ωB97X-V run on gas-phase TS connecting the reactants MoOF4 and cyclo[OSiH2OSiH2OSiH2] with the product MoO(OSiH2OSiH2OSiH2F)F3, singlet path; second reactant: a molecular model of a siloxane ring of three Si; surface modeled: silica finished: Mo-F distance (breaking bond) = 2.16 Å, Mo-F Mayer bond order (breaking bond) = 0.30, Si-O distance (breaking bond) = 1.99 Å, Si-O Mayer bond order (breaking bond) = 0.47, Mo-O distance (forming bond) = 2.01 Å, Mo-O Mayer bond order (forming bond) = 0.56
rev-vdW-DF2 run on MoCl4(ads) → MoCl3(ads) + Cl(ads) on Mo(110) at an O precoverage of 10.7 nm⁻², cell cross-section 1.12 nm^2 (remark: this method missed its lab check on clean surfaces' barriers; it may split as it lands; a ligand has nearly left the adsorbed molecule; the layer has a lower arrangement that the search missed) finished: activation barrier from the adsorbed reactant = 0.05 eV
hybrid DFT (HSE06) run on a Si dangling bond (backed by two Ge and one O) near the interface of HfO2/SiO2 on Si0.75Ge0.25(001) strained to Si, 0.4 Å into the Si0.75Ge0.25 from interface 4, the lower (001) face of Si0.75Ge0.25 against SiO2, total charge 0, reaction: Si-H + HF → Si-F + H2 (remark: one path at one site in one model; the molecule starts bonded to another atom; an end point may not be fully relaxed; not checked against measurements) finished: energy of the initial state relative to the neutral passivated site alone and HF in the gas = -0.61 eV
LAK on r2SCAN geometries run on amorphous InGaZnO4 of low density (5.24 g/cm³), O atom (bonded to 2 In and 1 Zn; to 3 In and 1 Zn without the defect; 2.98 Å from the defect) at interstitial H (charge -1; as a hydroxyl; nearest metals Zn at 2.5 Å, Ga at 2.5 Å, In at 2.6 Å, In at 2.7 Å and Zn at 3.0 Å) (remark: such values missed their lab check; a learned potential made the glass; metals trap two of the electrons, and in HSE06 such forms are almost never as stable as charge +1; includes a lasting rearrangement of the glass) finished: quadrupole coupling C_Q of ¹⁷O = 3.37 MHz
r2SCAN+rVV10 run on V_O at the 180° (010) DW in polar o-phase HfO2 (Pca2_1), no sign change of the tetragonal X_2⁻ mode, polar layers in register, net charge +2, defect at fractional position (0.25, 0.75, 0.25) of the nonpolar parent, O site with CN = 3, wall area 53 Å² per defect (remark: not checked against measurements; uncorrected for its images' field, which can attract the wall) finished: size of its energy difference between the two domains = 0.021 eV
r2SCAN+rVV10 run on lanthanum- and fluorine-doped tetragonal HfO2 (space group P42/nmc) with La on 6.25% of the cation sites and F on 3.12% of the anion sites, stress-free, Hf30La2O62F2 SQS supercell, one configuration (remark: this method missed its lab check; the tetragonal cell is distorted, and is tetragonal only on average; linear only in small fields; functionals disagree widely) finished: mean static permittivity (at fixed strain) = 51.5, lowest principal static permittivity (at fixed strain) = 20.4, middle principal static permittivity (at fixed strain) = 57.6, highest principal static permittivity (at fixed strain) = 76.6
ωB97M(2)//PBE0-D3(BJ) run on the gas-phase reaction B(OiPr)3 → B(OH)(OiPr)2 + propene (remark: not checked against measurements) finished: reaction enthalpy at 298 K = 66.2 kJ/mol
DD-RSH-CAM run on ZrHfO4 (#65), La_Hf defect (remark: a lower state may be missing; a further charge may be stable; this method missed its lab check) finished: lowest stable charge = -1 e
scalar-relativistic Hartree-Fock run on pair of neutral Nb and Tl atoms in vacuum, lowest-energy state found, with respect to the isolated atoms (remark: not checked against measurements) finished: interaction energy (0.35 Å apart) = 11114.3 eV, interaction energy (0.4 Å apart) = 7652.7 eV, interaction energy (0.45 Å apart) = 5346.8 eV, interaction energy (0.5 Å apart) = 3820.1 eV, interaction energy (0.6 Å apart) = 2105.2 eV, interaction energy (0.7 Å apart) = 1235.6 eV
DFT (r2SCAN) run on monoclinic (P21/c) ZrO2 with La on 12.5% of the cation sites and compensating vacancies on 3.12% of the O sites, with the dopants filling adjacent cation planes in turn, normal to the polar phase's b axis, stress-free, Zr28La4O62 cell (remark: not checked against measurements) finished: shortest edge of the pseudocubic cell = 5.232 Å, middle edge of the pseudocubic cell = 5.249 Å, longest edge of the pseudocubic cell = 5.372 Å
hybrid DFT (HSE06) run on V_O + F near the interface of a-Al2O3 on bixbyite In2O3(001), 4.7 Å deep in bixbyite-phase In2O3, relative to interface 1 (remark: one site in one model; shallow levels aren't counted) finished: stable charge across the gap of bixbyite In2O3 = 1 e
r2SCAN+rVV10//rev-vdW-DF2 run on Mo5Si3 (#140), (100) slab, outer planes as cut: Si2/Mo2/Mo2/Si2 at depths of 0.0/0.6/1.0/1.6 Å, axes: 9.7 × 9.7 × 4.9 Å (remark: not checked against measurements) finished: work function = 4.62 eV
B2GP-PLYP-D3(BJ)//ωB97X-D3(BJ) run on the gas-phase dissociative electron attachment e⁻ + YCl3(NH3) → YCl2(NH3)⁻ + Cl (remark: not checked against measurements) finished: thermochemical threshold energy at 0 K = 4.75 eV
rev-vdW-DF2 run on the reaction acac* → CH3C(CH)O* + CH3CO* on Ir(211), acac: acetylacetonate (remark: this method missed its lab check) finished: activation barrier from the adsorbed reactant = 0.65 eV
r2SCAN+rVV10 run on a-SiO2 (1 OH per 6 Si, Si36O75H6 supercell), one Ar atom, at the bottleneck found in one amorphous cell, encircled by 10 Si and 10 O atoms, centered 0.64 Å from the closest unperturbed network atom, Ar and H making the closest contact at 2.32 Å (remark: not checked against measurements; the glass is a bond-switching model) finished: barrier to permeation (highest point of the easiest path through the glass, relative to the free gas) = 1.79 eV, barrier to diffusion (highest point of the easiest path through the glass, relative to the lowest site) = 2.04 eV, zero-point correction to the barrier to permeation = 0.02 eV
r2SCAN-D4/SMD//B3LYP-D4 run on NH3-mediated Si–O bond hydrolysis in Si(OSiH3)2F–OSiH3 (SiO2 cluster model) in water, 3 added explicit waters, c(etchant) = 1 mol/L, along the associative path (remark: this method missed its lab check) finished: Gibbs energy of the reactant complex relative to the separated reactants (25 °C) = 27.3 kJ/mol, Gibbs energy of the first transition state relative to the separated reactants (Si-O forms and H transfer, 25 °C) = 55.0 kJ/mol, Gibbs energy of the first intermediate relative to the separated reactants (adduct, 25 °C) = 3.0 kJ/mol, Gibbs energy of the second intermediate relative to the separated reactants (adduct, 25 °C) = 49.4 kJ/mol, Gibbs energy of the third intermediate relative to the separated reactants (adduct, 25 °C) = 48.3 kJ/mol, Gibbs energy of the product complex relative to the separated reactants (25 °C) = 3.8 kJ/mol
DFT (PBEsol) run on Zn at the Rh/β-Si3N4 coincidence phase boundary, (111) plane of Rh against (0001) plane of β-Si3N4, area per solute 1.56 nm², supercell with 25:3 surface cells, rotation angle 30°, in-plane strains in Si3N4 of 2% and 2% (remark: the same calculation in r2SCAN missed its lab check; an idealized interface, with no sites tried inside the Si3N4) finished: Rice-Wang change in the work of separation per solute atom (negative if embrittling) (solute on the Rh fracture surface) = -0.01 eV
r2SCAN+rVV10 run on polar orthorhombic (Pca21) ZrO2 with Y on 3.12% of the cation sites and Nb on 3.12% of the cation sites, zero external stress, one special quasi-random Zr30YNbO64 cell, domain-wall-free switching with interchange of the spacer and polar layers (remark: not checked against measurements) finished: energy of the reversed state relative to the start, with the dopants left in place = 0.2 meV per formula unit, spontaneous polarization (half the charge switched along c) = 53.3 μC/cm²
r2SCAN+rVV10//rev-vdW-DF2 run on reaction WH2Cp2* + O* → WH2(cyclo[CCHCHCHCH])(Cp)* + OH* on W(110) (remark: the same calculation in rev-vdW-DF2 missed its lab check; the barrier may be far too high, as the path may not begin at the reactant's lowest pose) finished: activation barrier from the separately adsorbed reactants = 1.91 eV
r2SCAN+rVV10 run on Sn-doped orthorhombic Pbcn Hf0.5Zr0.5O2 with 18.8% of cation sites doped, stress-free, Hf13Zr13Sn6O64 SQS supercell, one configuration finished: effective coordination number of Sn = 5.9, mean bond length of Sn = 2.067 Å, effective coordination number of Hf = 5.8, mean bond length of Hf = 2.080 Å, effective coordination number of Zr = 5.8, mean bond length of Zr = 2.096 Å
scalar-relativistic LDA run on pair of neutral B and Ir atoms in vacuum, head-on approach along the lowest potential curve found, at the stated c.m. energy (remark: not checked against measurements) finished: distance of closest approach (at 1000 eV) = 0.420 Å, distance of closest approach (at 3000 eV) = 0.2753 Å
HSE06 on r2SCAN geometries run on amorphous In-Ga-Zn oxide (In:Ga:Zn = 5:1:3), O atom (bonded to 3 In and 1 Zn; to 3 In without the defect; 3.73 Å from the defect) at an O vacancy holding one H (charge -1; as H on metal; the missing O was bonded to 3 In and 1 Zn; nearest metals In at 1.7 Å, Zn at 2.1 Å, In at 2.5 Å, In at 2.6 Å and In at 3.4 Å) (remark: such values missed their lab check; a learned potential made the glass; it may ionize in a larger cell; metals trap two of the electrons, and in HSE06 such forms are almost never as stable as charge +1) finished: quadrupole coupling C_Q of ¹⁷O = 2.55 MHz
optB86b-vdW on r2SCAN geometries run on NiSi (#62), Li_Ni defect (remark: not checked against measurements) finished: solution energy (against bulk Li and bulk Ni) = 1.62 eV
ωB97M-V//ωB97X-D3(BJ) run on gaseous BH3(thf), name: trihydrido(tetrahydrofuran)boron finished: change in the cation's energy on relaxing from the neutral's geometry = -1.58 eV